Simulation summary

We ran ωB97M-V/SMD//B3LYP-D4 on the third transition state in the aqueous oxidation of the Ge-Si bond of Ge(OH)F2-SiH3 (a cluster model of SiGe) by H2O2 (3 further explicit waters, etchant at 1 mol/L, multistep oxidation; at this point: Si-O forms, Si-O breaks and 2 H transfers) and found that its IAO atomic charge at the Ge centre is 0.99 e and its intrinsic atomic orbital (IAO) charge of the departing silicon is 1.02 e.